PBEsol predicts that MoLaN3 (Ama2, no. 40) (in the unit cell of YMoN3) has a median energy of optical excitations of 4.732 eV.

PBEsol gives Sc6C3N2 (R-3m, no. 166) a formation energy from the elements of -0.85 eV/atom.

r2SCAN-L predicts that Mo (Im-3m) (-1.5% biaxial strain in the (111) plane) has a DOS near EF (about ±0.2 eV) of 0.614 states/eV per atom, an average electron speed at the Fermi level of 7.936 10⁵ m/s, a total energy per atom referenced to zero strain of 9.920 meV atom⁻¹ and a half-trace of the in-plane stress tensor (compression negative) of -6.334 GPa.

PET-MAD-S 1.6 (machine-learned potential) predicts that Zn2AgMgTe4 (Ama2, no. 40) has a B0 of 42 GPa.

PBEsol gives Zn6CuRuSr2 (C2/m, no. 12) (remark: without LO-TO splitting) a maximum zone-center phonon frequency (no LO-TO splitting) of 298 cm⁻¹.

HSE12s gives CdSr2GeN (P21/m, no. 11) (in the unit cell of Sr2ZnGeN) a computed electronic band gap of 0.00 eV.

AM05 gives Sc2Al3P3S3 (Pmm2) an electron effective mass of 1.25 m_0.

vdW-DF-cx gives Au2Rh7 (P-31m, no. 162) (remark: doubtful: it includes the strain energy of another functional's geometry) a formation energy from the elements of 0.16 eV/atom.

HSE06+D3(BJ) gives C4H4Br2HgN2 (C2/c) an electron effective mass of 2.05 m_0.

PBEsol gives Mg4RhCd2Ag (R-3m) a formation energy from the elements of -0.23 eV/atom.

BLYP predicts that SrLaAgSTe2 (Cmcm) (remark: doubtful: it includes the strain energy of another functional's geometry) has a formation energy from the elements of -1.46 eV/atom.

PBEsol gives V5Se4 (I4/m, no. 87) (pressure: 8 GPa) a DOS near EF (about ±0.2 eV) of 0.644 states/eV per atom.

PBEsol gives Co2Fe7 (P-3m1, no. 164) (+1% biaxial strain parallel to (0001)) a DOS near EF (about ±0.2 eV) of 0.619 states/eV per atom, a spin polarization near the Fermi level of 9.25 %, a largest atomic spin magnetic moment of 2.557 Bohr magnetons and a half-trace of the in-plane stress tensor (compression negative) of 4.288 GPa.

PBE0@PBE predicts that SrPbHf2O6 (P4/mmm) has a computed electronic band gap of 5.39 eV.

HSE06 gives Ga7Ti (Fm-3m, no. 225) an atomic volume of 16.8 Å³/atom.

PBEsol predicts that a free-standing 2D crystal of ZnSnSe2 (remark: doubtful) has an ionisation energy of 5.25 eV.